Calculated properties

Task: estimate the r²SCAN+rVV10 result for the band of the bend of OH bonded to Ru and Si (mixed with the bend of CH bonded to two C and Ru; one mode per cell) at the reacting site after the step Ru(chd)(CO)3 → Ru(chd)(CO)2* + CO (chd = 1,3-cyclohexadiene) on α-cristobalite SiO2(101) with a single-silanol density of 4.9 nm⁻² (simulation cell of 1.6 nm²) (remark: not checked against measurements; the product may have lower forms).
Answer: out-of-plane IR intensity per cell 48 km/mol